Computed values

| Crystal | Symmetry | Case | Method | Ionisation energy [eV] |
|---|---|---|---|---|
| Ga3PAs2 | No. 36 | (110)-oriented surface, slab thickness = 11.6 Å | optB88-vdW | 5.13 |
| KMnVF6 | No. 149 | (11-20)-oriented surface, slab thickness = 10.9 Å | r2SCAN+rVV10 | 5.29 |
| RbLaS2 | No. 166 | (11-20)-oriented surface, slab thickness = 6.4 Å | hybrid DFT (HSE06) | 4.54 |
| K3OBr | No. 127 | (100)-oriented surface, slab thickness = 10.9 Å | HISS | 2.65 |
| CrClBr2 | No. 12 | sheet, 2-layer slab | DFT (LDA) | 6.32 |
| MgZn2P2 | No. 164 | (11-20)-oriented surface, slab thickness = 5.9 Å | DFT (r2SCAN) | 5.09 |
| Hf2TiSiC4 | No. 156 | (11-20)-oriented surface, slab thickness = 5.1 Å | hybrid DFT (HSE06) | 3.21 |
| UO2F2 | R-3m | sheet, 3 layers | r2SCAN+D3(BJ) | 9.14 |